DFT results

Crystal  Symmetry  Case  Theory  Remark  Surface energy [J/m2]
Pt3Te8  R-3  (0001) surface, 7.2 Å film  r²SCAN  -  0.35
Cu4NiCo(11-20)  P3m1  thickness t = 3.7 Å  EAM (force field)  -  1.90
Ta2WAl  P4/mmm  (110) surface, 4.7 Å film  HSE  doubtful: it includes the strain energy of another functional's geometry  2.36
Pt7Sn3  C2/m  (100) surface, 15.2 Å film  HSE  doubtful: it includes the strain energy of another functional's geometry  1.09